First-principles data

PBEsol+D3 run on α-cristobalite SiO2 (P41212) (remark: doubtful: it includes the strain energy of another functional's geometry) finished: energy relative to the C2221 structure = -4.63 meV/atom